## PdAg6Au12 (space group R-3)
DFT-r2SCAN results
computed E_gap: 0.0 eV

## C10H4F2O2S (space group Pnma)
r²SCAN+rVV10 results
splitting of the top two valence bands: 0.00 eV

## SrAg2Al2 (space group I4/mmm)
DFT-r2SCAN results
Sr 4d contribution to N(EF) in states per eV per Sr atom: 0.59
Ag 4d contribution to N(EF) in states per eV per Ag atom: 0.068
Al 3p contribution to N(EF) in states per eV per Al atom: 0.57

## MgZr2Au6 (space group C2/m)
DFT-r2SCAN results
volume-normalized absorption cross section of a small nanosphere in water (400–700 nm): 14 μm²/μm³
volume-normalized absorption cross section of a small nanosphere in water (700–1350 nm): 6.0 μm²/μm³

## TiIn (space group P4/mmm)
DFT-r2SCAN results
shortest In–In distance: 2.98 Å
shortest Ti–Ti distance: 2.98 Å

## Ca2NbPt3Si4 (space group P-4m2)
DFT-r2SCAN results
modulus of rigidity (G): 44.1 GPa
Young modulus: 119 GPa
Poisson ratio: 0.35
calculated density: 8.05 g/cm3
hydrostatic bulk modulus: 132 GPa
universal elastic anisotropy index: 0.12

## Sc3Ru2Ga4 (space group C2/m)
DFT-r2SCAN results
C46: 6.2 GPa

## Sr2Ca2Mg3 (space group Cmmm)
DFT-r2SCAN results
Vzz at the Sr nucleus: 2.01 ×10²¹ V/m²
strontium electric field gradient (EFG) asymmetry parameter: 0.44
size of the Sr NMR quadrupolar coupling CQ: 14.8 MHz
highest Sr NQR frequency: 2.43 MHz
Vzz at the Ca nucleus: -0.73 ×10²¹ V/m²
calcium electric field gradient (EFG) asymmetry parameter: 0.67

## RbZn(HSeO3)2Br (space group P2/c)
r²SCAN shifted to the HSE06 gap results
static refractive index n(0): 1.75
electronic contribution to the dielectric constant: 3.05
real refractive index (589 nm): 1.77
Δn(λ → ∞): 0.073
birefringence at 589 nm: 0.081
νd: 38

## La3Co3Sb (space group P2_1/m)
DFT-r2SCAN results
La 5d contribution to N(EF) in states per eV per La atom: 0.61
La 4f contribution to N(EF) in states per eV per La atom: 0.068
Co 3d contribution to N(EF) in states per eV per Co atom: 0.57
Sb 5s contribution to N(EF) in states per eV per Sb atom: 0.015
Sb 5p contribution to N(EF) in states per eV per Sb atom: 0.18

## Zr5Ir2 (space group C2/c)
DFT-r2SCAN results
energy width ΔE of the hyperbolic window: 0.00 eV
interband ε2 averaged over 800–2500 nm: 46

## TlCr3O8 (space group P-3)
r²SCAN+U results
effective density of states at the valence band edge at room temperature: 3.5e+20 cm⁻³
valence-band separation Ev1 − Ev2 within the VBM spin channel: 0.03 eV
splitting between the highest spin-up and highest spin-down valence states: 0.82 eV